r2SCAN meta-GGA gives Ba(BF4)2 [C2/m] a centre of gravity of the occupied Ba p-orbital PDOS of -8.41 eV. r2SCAN meta-GGA predicts that BaZrF6 [Fm-3m, cubic] has a centre of gravity of the occupied Ba p-orbital PDOS of -7.91 eV. r2SCAN meta-GGA predicts that BaSrF4 [I41/amd, tetragonal] has a centre of gravity of the occupied Ba p-orbital PDOS of -8.04 eV. r2SCAN meta-GGA gives cubic BaF2 a centre of gravity of the occupied Ba p-orbital PDOS of -8.04 eV. r2SCAN meta-GGA gives BaHfF6 [R-3, rhombohedral] a centre of gravity of the occupied Ba p-orbital PDOS of -8.15 eV and an energy of the F p band bottom relative to the Ba p band top of 4.73 eV.